Computed values

crystal; space group; case; functional; remark; result
orthorhombic CdSnAsP; I2₁2₁2₁; Cd vacancy (V(Cd)); r²SCAN+rVV10 with HSE06 band edges; further charges may be stable; "E(0/2-) - E_VBM 0.33 eV; E_CBM - E(0/2-) 0.41 eV"
trigonal ordered Cd₀.₅Zn₀.₅Te; P3m1; Zn vacancy (V(Zn)); HSE06; further charges may be stable; "E(2+/0) - E_VBM 0.02 eV; E_CBM - E(2+/0) 1.67 eV"
triclinic Lu₄Hf₃O₁₂; P1̄; native Hf interstitial (Hfᵢ); DD-RSH-CAM; -; "E(4+/3+) - E_VBM 4.91 eV; E_CBM - E(4+/3+) 2.53 eV; E(3+/2+) - E_VBM 4.98 eV; E_CBM - E(3+/2+) 2.46 eV; E(2+/+) - E_VBM 5.82 eV; E_CBM - E(2+/+) 1.62 eV"
rhombohedral La₂GeI₂; R3̄m; H interstitial defect (Hᵢ); DD-RSH-CAM; -; "E(+/0) - E_VBM 0.65 eV; donor ionization energy (+/0) 0.02 eV"
rock-salt MgS; Fm-3m; interstitial S; HSE06; -; "E(2+/+) - E_VBM 0.37 eV; E_CBM - E(2+/+) 3.44 eV; E(+/0) - E_VBM 0.76 eV; donor ionization energy (+/0) 3.05 eV"
monoclinic SrTiSiO₅; C2/c; Ti-on-Si antisite (Ti(Si)); HSE06; -; "E(3+/2+) - E_VBM 0.73 eV; E_CBM - E(3+/2+) 3.79 eV"
hexagonal BaTiO₃; -; substitutional La impurity at the Ba site (La(Ba)), Wyckoff position 2b at (0, 0, 0.25); HSE06; The perfect crystal gains by a distortion that a defect or a carrier set off in another calculation, so it is probably unstable at 0 K, and these numbers are for the undistorted form; "E(+/0) - E_VBM 3.32 eV; donor ionization energy (+/0) 0.00 eV"
monoclinic ZnZrNb₂O₈; P2; substitutional Nd impurity at the Zn site (Nd(Zn)); r²SCAN with HSE06 band edges; "further charges may be stable; 4f levels left out"; "E(+/0) - E_VBM 4.16 eV; donor ionization energy (+/0) 0.70 eV"
defect chalcopyrite HgAl₂Se₄; -; substitutional Si impurity at the Al site (Si(Al)), crystallographic site 2c, frac. coords. [0, 0.5, 0.25]; DD-RSH-CAM; -; "E(+/0) - E_VBM 2.88 eV; donor ionization energy (+/0) 0.02 eV"
Ba2Sn3O8; C2/m; Sn on Ba's site; DD-RSH-CAM; further charges may be stable; "E(2+/+) - E_VBM 2.73 eV; E_CBM - E(2+/+) 2.79 eV; E(+/0) - E_VBM 2.75 eV; donor ionization energy (+/0) 2.77 eV"
triclinic Y₃BiO₇; P1̄; O vacancy (V(O)), 2i position, fractional coordinates 0.45, 0.36, 0.66; r²SCAN with HSE06 band edges; further charges may be stable; "E(2+/0) - E_VBM 1.88 eV; E_CBM - E(2+/0) 1.17 eV"
fergusonite LuNbO4; C2/c; Ni on Nb's site; r²SCAN with HSE06 band edges; further charges may be stable; "E(-/2-) - E_VBM 1.83 eV; E_CBM - E(-/2-) 3.40 eV; E(2-/3-) - E_VBM 3.20 eV; E_CBM - E(2-/3-) 2.03 eV"